PBEsol predicts that Cr2O3 (R-3c) (remark: doubtful: the k-points may have missed a band edge, or a crossing of bands) has a CBM effective mass of 1.88 m₀.
PBE predicts that AsClLi₆O₅ (F4̄3m) has a CBM effective mass of 0.57 m₀.
RPBE predicts that Al₃BN₆Y₂ (P3m1) has a CBM effective mass of 0.26 m₀.
WC predicts that rhombohedral BiFeO₃ (+2.4% equibiaxial strain in (0001)) has a CBM effective mass of 3.12 m₀.
PBEsol gives Ga4Al3As6P (I-4m2) a CBM effective mass of 0.09 m₀.
LDA predicts that O₆Si₂Ti (C222) (P = 2 GPa) (remark: doubtful) has a CBM effective mass of 2.62 m₀.
AM05 gives HfO₅W (Pm) a CBM effective mass of 0.69 m₀.
r2SCAN predicts that O₂Sr (I4/mmm) has a CBM effective mass of 0.59 m₀.
PW91 predicts that CuAlO2 (Pna21) has a CBM effective mass of 0.61 m₀.
PBE predicts that Al₂BiLuO₆ (R3) (-2.4% equibiaxial strain in (0001)) has a CBM effective mass of 0.46 m₀.
LDA predicts that GaS (R3̄m) (+2.4% biaxial strain parallel to (0001), zero out-of-plane strain) has a CBM effective mass of 0.17 m₀.
PBE predicts that Cd₄SeTe₃ (P3m1) (-2% equibiaxial strain in (0001)) (remark: doubtful: the gap is so narrow that the bands may be inverted) has a CBM effective mass of 0.04 m₀.
PBE gives Cd₂SSe (R3m) (+1% equibiaxial strain in (0001)) a CBM effective mass of 0.08 m₀.
PBE predicts that BaO₆SrZr₂ (Fm3̄m) (P = 16 GPa) has a CBM effective mass of 0.47 m₀.
PBEsol gives O₃SrTi (P6₃/mmc) (+3.6% equibiaxial strain in (0001)) a CBM effective mass of 0.63 m₀. When O3SrTi (Pm-3m) is measured, the electron mass is 1.3 m_e (density-of-states, degenerate n-type, Schottky barrier tunnelling).
r2SCAN predicts that YCl3 (P63/m) has a CBM effective mass of 1.26 m₀.